Ti$_3$Mo$_2$Pt (#123) | r²SCAN | states at the Fermi level per eV per atom of its element (Ti 3d): 0.80 | states at the Fermi level per eV per atom of its element (Mo 4d): 1.04 | states at the Fermi level per eV per atom of its element (Pt 5d): 0.24